When Ti2Mn3Al (P63/mmc) is calculated with PBEsol with the coupling to phonons, the γ is 14.70 mJ/(mol K²). When Ba2Fe3CdAs4 (No. 129) is calculated with PBEsol with the coupling to phonons, the γ is 10.00 mJ/(mol K²).